Simulation summary

SrAg<sub>4</sub>Si<sub>2</sub> (strontium silver silicide) (Cmmm, #65)
functional: r2SCAN
remark: metallic, and in good metals electrons carry most of the heat
Pugh's ratio B/G: 2.29
longitudinal wave velocity: 4.29 km s⁻¹
transverse speed of sound: 2.25 km s⁻¹
v<sub>m</sub>: 2.52 km s⁻¹
Debye temperature T<sub>D</sub>: 279 K
minimum lattice thermal conductivity: 0.68 W m-1 K-1

Ag<sub>2</sub>InAlO<sub>4</sub> (silver indium aluminum oxide) (P-3m1, #164)
functional: r2SCAN
Pugh's ratio B/G: 3.72
longitudinal wave velocity: 5.36 km s⁻¹
transverse speed of sound: 2.39 km s⁻¹
v<sub>m</sub>: 2.69 km s⁻¹
Debye temperature T<sub>D</sub>: 343 K
minimum lattice thermal conductivity: 1.0 W m-1 K-1

Sc2Pt2In3Ga (Cm)
functional: r2SCAN
remark: metallic, and in good metals electrons carry most of the heat
Pugh's ratio B/G: 2.74
longitudinal wave velocity: 4.18 km s⁻¹
transverse speed of sound: 2.07 km s⁻¹
v<sub>m</sub>: 2.33 km s⁻¹
Debye temperature T<sub>D</sub>: 256 K
minimum lattice thermal conductivity: 0.64 W m-1 K-1

CaAu<sub>3</sub>Si (calcium gold silicide) (P4/nmm, #129)
functional: r2SCAN
remark: metallic, and in good metals electrons carry most of the heat
Pugh's ratio B/G: 4.02
longitudinal wave velocity: 3.41 km s⁻¹
transverse speed of sound: 1.47 km s⁻¹
v<sub>m</sub>: 1.67 km s⁻¹
Debye temperature T<sub>D</sub>: 182 K
minimum lattice thermal conductivity: 0.47 W m-1 K-1

Zr-Ir-In compound ZrIrIn (P-62m, #189)
functional: r2SCAN
remark: metallic, and in good metals electrons carry most of the heat
Pugh's ratio B/G: 2.67
longitudinal wave velocity: 4.55 km s⁻¹
transverse speed of sound: 2.27 km s⁻¹
v<sub>m</sub>: 2.55 km s⁻¹
Debye temperature T<sub>D</sub>: 285 K
minimum lattice thermal conductivity: 0.71 W m-1 K-1

NbPdTe<sub>5</sub> (niobium palladium telluride) (Pnma, #62)
functional: r2SCAN+rVV10
remark: metallic, and in good metals electrons carry most of the heat
Pugh's ratio B/G: 2.27
longitudinal wave velocity: 2.80 km s⁻¹
transverse speed of sound: 1.47 km s⁻¹
v<sub>m</sub>: 1.65 km s⁻¹
Debye temperature T<sub>D</sub>: 162 K
minimum lattice thermal conductivity: 0.35 W m-1 K-1

V-Mo-Pd compound V<sub>4</sub>Mo<sub>3</sub>Pd (P4/mmm, #123)
functional: r2SCAN
remark: metallic, and in good metals electrons carry most of the heat
Pugh's ratio B/G: 2.99
longitudinal wave velocity: 6.18 km s⁻¹
transverse speed of sound: 2.97 km s⁻¹
v<sub>m</sub>: 3.34 km s⁻¹
Debye temperature T<sub>D</sub>: 410 K
minimum lattice thermal conductivity: 1.1 W m-1 K-1

Zr<sub>6</sub>Zn<sub>23</sub>C (zirconium zinc carbide) (Fm-3m, #225)
functional: r2SCAN
remark: metallic, and in good metals electrons carry most of the heat
Pugh's ratio B/G: 2.04
longitudinal wave velocity: 5.04 km s⁻¹
transverse speed of sound: 2.74 km s⁻¹
v<sub>m</sub>: 3.06 km s⁻¹
Debye temperature T<sub>D</sub>: 370 K
minimum lattice thermal conductivity: 0.96 W m-1 K-1

Y-Pd-Al compound Y<sub>8</sub>Pd<sub>24</sub>Al (Pm-3m, #221)
functional: r2SCAN
remark: metallic, and in good metals electrons carry most of the heat
Pugh's ratio B/G: 2.74
longitudinal wave velocity: 4.62 km s⁻¹
transverse speed of sound: 2.29 km s⁻¹
v<sub>m</sub>: 2.57 km s⁻¹
Debye temperature T<sub>D</sub>: 296 K
minimum lattice thermal conductivity: 0.77 W m-1 K-1

La<sub>3</sub>Pt<sub>2</sub>Si<sub>4</sub> (lanthanum platinum silicide) (C2/m, #12)
functional: r2SCAN
remark: metallic, and in good metals electrons carry most of the heat
Pugh's ratio B/G: 2.00
longitudinal wave velocity: 4.73 km s⁻¹
transverse speed of sound: 2.59 km s⁻¹
v<sub>m</sub>: 2.89 km s⁻¹
Debye temperature T<sub>D</sub>: 306 K
minimum lattice thermal conductivity: 0.70 W m-1 K-1

TiLi<sub>2</sub>SiO<sub>5</sub> (P4/nmm, #129)
functional: r2SCAN
Pugh's ratio B/G: 1.67
longitudinal wave velocity: 8.13 km s⁻¹
transverse speed of sound: 4.70 km s⁻¹
v<sub>m</sub>: 5.21 km s⁻¹
Debye temperature T<sub>D</sub>: 719 K
minimum lattice thermal conductivity: 2.1 W m-1 K-1

Zr3BTe (Cmcm)
functional: r2SCAN
remark: metallic, and in good metals electrons carry most of the heat
Pugh's ratio B/G: 1.65
longitudinal wave velocity: 5.63 km s⁻¹
transverse speed of sound: 3.26 km s⁻¹
v<sub>m</sub>: 3.62 km s⁻¹
Debye temperature T<sub>D</sub>: 400 K
minimum lattice thermal conductivity: 0.93 W m-1 K-1

Sr-Ag-Al compound SrAg<sub>7</sub>Al<sub>5</sub> (Imm2, #44)
functional: r2SCAN
remark: metallic, and in good metals electrons carry most of the heat
Pugh's ratio B/G: 2.57
longitudinal wave velocity: 4.39 km s⁻¹
transverse speed of sound: 2.22 km s⁻¹
v<sub>m</sub>: 2.49 km s⁻¹
Debye temperature T<sub>D</sub>: 283 K
minimum lattice thermal conductivity: 0.71 W m-1 K-1

YBiB<sub>2</sub>O<sub>6</sub> (R-3, #148)
functional: r2SCAN
Pugh's ratio B/G: 2.64
longitudinal wave velocity: 6.14 km s⁻¹
transverse speed of sound: 3.08 km s⁻¹
v<sub>m</sub>: 3.46 km s⁻¹
Debye temperature T<sub>D</sub>: 444 K
minimum lattice thermal conductivity: 1.3 W m-1 K-1

CaMgB<sub>14</sub> (calcium magnesium boride) (Imma, #74)
functional: r2SCAN
Pugh's ratio B/G: 0.90
longitudinal wave velocity: 13.1 km s⁻¹
transverse speed of sound: 8.75 km s⁻¹
v<sub>m</sub>: 9.56 km s⁻¹
Debye temperature T<sub>D</sub>: 1415 K
minimum lattice thermal conductivity: 4.2 W m-1 K-1

MnInHfS<sub>3</sub> (manganese indium hafnium sulfide) (Cmcm, #63)
functional: r2SCAN
remark: metallic, and in good metals electrons carry most of the heat
Pugh's ratio B/G: 1.70
longitudinal wave velocity: 3.63 km s⁻¹
transverse speed of sound: 2.08 km s⁻¹
v<sub>m</sub>: 2.31 km s⁻¹
Debye temperature T<sub>D</sub>: 250 K
minimum lattice thermal conductivity: 0.57 W m-1 K-1

BaMg<sub>2</sub>GaGe (barium magnesium gallium germanide) (I4mm, #107)
functional: r2SCAN
remark: metallic, and in good metals electrons carry most of the heat
Pugh's ratio B/G: 1.24
longitudinal wave velocity: 4.67 km s⁻¹
transverse speed of sound: 2.91 km s⁻¹
v<sub>m</sub>: 3.21 km s⁻¹
Debye temperature T<sub>D</sub>: 326 K
minimum lattice thermal conductivity: 0.68 W m-1 K-1

Sr<sub>4</sub>Sn<sub>4</sub>O<sub>11</sub> (strontium tin oxide) (Pm, #6)
functional: r2SCAN
Pugh's ratio B/G: 1.82
longitudinal wave velocity: 6.02 km s⁻¹
transverse speed of sound: 3.39 km s⁻¹
v<sub>m</sub>: 3.77 km s⁻¹
Debye temperature T<sub>D</sub>: 466 K
minimum lattice thermal conductivity: 1.2 W m-1 K-1

Ti-Pt-In compound Ti<sub>3</sub>Pt<sub>2</sub>In<sub>3</sub> (P-62m, #189)
functional: r2SCAN
remark: metallic, and in good metals electrons carry most of the heat
Pugh's ratio B/G: 2.21
longitudinal wave velocity: 4.62 km s⁻¹
transverse speed of sound: 2.45 km s⁻¹
v<sub>m</sub>: 2.74 km s⁻¹
Debye temperature T<sub>D</sub>: 311 K
minimum lattice thermal conductivity: 0.77 W m-1 K-1

MgIrB (magnesium iridium boride) (P6<sub>2</sub>22, #180)
functional: r2SCAN
remark: metallic, and in good metals electrons carry most of the heat
Pugh's ratio B/G: 2.42
longitudinal wave velocity: 5.48 km s⁻¹
transverse speed of sound: 2.83 km s⁻¹
v<sub>m</sub>: 3.17 km s⁻¹
Debye temperature T<sub>D</sub>: 405 K
minimum lattice thermal conductivity: 1.1 W m-1 K-1

CaB<sub>2</sub>S<sub>4</sub> (P2<sub>1</sub>/c, #14)
functional: r2SCAN
Pugh's ratio B/G: 1.81
longitudinal wave velocity: 5.95 km s⁻¹
transverse speed of sound: 3.36 km s⁻¹
v<sub>m</sub>: 3.73 km s⁻¹
Debye temperature T<sub>D</sub>: 425 K
minimum lattice thermal conductivity: 1.0 W m-1 K-1

MnV<sub>2</sub>O<sub>6</sub> (manganese vanadium oxide) (C2/c, #15)
functional: r2SCAN+U
Pugh's ratio B/G: 1.91
longitudinal wave velocity: 5.26 km s⁻¹
transverse speed of sound: 2.92 km s⁻¹
v<sub>m</sub>: 3.25 km s⁻¹
Debye temperature T<sub>D</sub>: 401 K
minimum lattice thermal conductivity: 1.1 W m-1 K-1

Y-Ru-Ga compound Y<sub>2</sub>RuGa<sub>3</sub> (R-3m, #166)
functional: r2SCAN
remark: metallic, and in good metals electrons carry most of the heat
Pugh's ratio B/G: 1.81
longitudinal wave velocity: 5.10 km s⁻¹
transverse speed of sound: 2.88 km s⁻¹
v<sub>m</sub>: 3.20 km s⁻¹
Debye temperature T<sub>D</sub>: 360 K
minimum lattice thermal conductivity: 0.86 W m-1 K-1

ScNi<sub>2</sub>Si<sub>2</sub> (scandium nickel silicide) (P4/nmm, #129)
functional: r2SCAN
remark: metallic, and in good metals electrons carry most of the heat
Pugh's ratio B/G: 2.50
longitudinal wave velocity: 6.80 km s⁻¹
transverse speed of sound: 3.47 km s⁻¹
v<sub>m</sub>: 3.89 km s⁻¹
Debye temperature T<sub>D</sub>: 485 K
minimum lattice thermal conductivity: 1.3 W m-1 K-1